InGaO3 [R3c], 100% unlike-species pairs, R3 ordering / PBE / energy relative to the R-3 order: 3.631 meV/atom
GaAlO3 [R32], 12% unlike-species pairs, R32 ordering / PBE+D3(BJ) (remark: doubtful: it includes the strain energy of another functional's geometry) / energy relative to the R-3 order: 8.603 meV/atom